Formula & Space group & Method & B$_0$ [GPa] \\
\hline
CaZnSi$_2$N$_4$ & No. 82 & PBEsol & 161 \\
Pt$_2$AuCu & No. 123 & PET-OMat-S (machine-learned potential) & 176 \\
Mg$_3$Hg$_3$Se$_4$Te$_2$ & No. 156 & PET-OMat-S (machine-learned potential) & 39 \\
L12 ZrRh$_3$ & - & PBEsol & 240 \\
TaGeSb & No. 129 & HSE06 & 143 \\
MgHgZn$_2$Te$_4$ & No. 121 & PET-OMat-S+D3(BJ) (machine-learned potential) & 43 \\
monocalcium gallate & No. 227 & PBEsol & 157 \\
NbPt$_4$ & No. 87 & PBEsol & 280 \\
Ba$_2$Ag$_2$O$_3$ & No. 12 & PBEsol & 50 \\
Sr$_2$SCl$_2$ & No. 166 & vdW-DF3-opt2 & 23 \\
AlCoMoNi & No. 47 & PBEsol & 202 \\
Ta$_2$TiNi$_6$Al$_3$ & No. 71 & MACE-MPA-0 (machine-learned potential) & 179 \\
Cd2Si & Fm-3m & PBEsol & 63 \\
Zn4SSe2Te & I-4 & PET-OMat-S (machine-learned potential) & 54 \\
Al$_6$As$_5$Sb & No. 25 & PBEsol & 68 \\
In3As2Sb & I-4m2 & PBEsol & 51 \\